- Pm-3m FeCo(110) on Pm-3m LuPd(110): r²SCAN+rVV10 interfacial work of separation 3.26 J m-2, shortest nearest-neighbor distance across the interface 2.51 Å, contact potential difference 1.61 eV